Computed values

K₂H₆PbO₆ (space group R3̄, #148), substitutional In on the Pb site (InPb), substitution level 1/4 by LMBJ -> net spin moment of the cell 1 μB, largest spin moment on one atom 0.170 μB
CdZnGeSe4 (space group I-4), Al substituting for Zn, 1 in 5 by mBJ -> calculated widest gap near the Fermi level 1.618 eV, calculated gap between filled and empty levels 0.000 eV
La₂Co₃PtAs₄ (space group P4̄m2, #115), neutral vacant Co site (VCo) (4-fold site), 30 atoms per supercell by HSE12s -> density of states within about 0.4 eV of the Fermi level 0.248 states/eV per atom, spin polarisation near the Fermi level 5.88 %, net spin moment of the cell 2.046 μB, largest spin moment on one atom 1.999 μB
YPtPdIn (space group P-3m1), neutral Y-on-In antisite (next to 6 Pd), 32-atom cell, from the pure elements by HSE06 (remark: doubtful: it includes the strain energy of another functional's geometry) -> formation energy -0.06 eV
YSc₂N₃ (space group P3̄m1, #164), substitutional Hf on the Sc site (HfSc), substitution level 1/8 by TPSS -> density of states within about 0.4 eV of the Fermi level 0.089 states/eV per atom
delafossite PdCoO₂ (space group R3̄m, #166), substitutional Ru on the Pd site (RuPd), substitution level 1/7 by HSE06 (remark: doubtful: it includes the strain energy of another functional's geometry) -> substitution energy 0.85 eV
CuO2 (space group R-3m), sheet, 2 layers by rev-vdW-DF2 -> cleavage energy 0.51 J/m²
Mg4ZnIn5 (space group P-1) by OFR2 (remark: doubtful) -> density of states within about 0.2 eV of the Fermi level 0.366 states/eV per atom
rhombohedral BaTiO₃ (space group R3m, #160) by DD-r2SCANH -> calculated band gap 4.67 eV; vs expt.: BaTiO3 (tetragonal perovskite): band gap 3.2 eV (approximate value)
Ta₂NbRu₃(1 1 0) surface (space group P4/mmm, #123), 8.6 Å thick by PBEsol -> surface energy 2.53 J/m²
Ti₃WNi₂(1 1 0) surface (space group P4/mmm, #123), 8.7 Å thick by r2SCAN -> surface energy 2.23 J/m²
SrRh₂P₂ (space group I4/mmm, #139), substitutional S on the P site (SP), substitution level 1/10 by v2-sregTM -> density of states within about 0.4 eV of the Fermi level 0.470 states/eV per atom
NbPd₁₂Sn₃ (space group P4/mmm, #123), neutral Sn on the Pd site (SnPd) (site 2 of 5), 32 atoms per supercell by HSE06 -> density of states within about 0.4 eV of the Fermi level 0.371 states/eV per atom
GeSe₂ (space group C2/m, #12), substitutional P on the Se site (PSe), substitution level 1/24 by rVV10 -> net spin moment of the cell 1 μB, largest spin moment on one atom 0.406 μB
Ca₂MgPd₃As₄ (space group P4̄m2, #115) by optB86b-vdW -> density of states within about 0.4 eV of the Fermi level 0.362 states/eV per atom
Pd₂AuSn (space group P4/mmm, #123) by optPBE-vdW -> density of states within about 0.4 eV of the Fermi level 0.516 states/eV per atom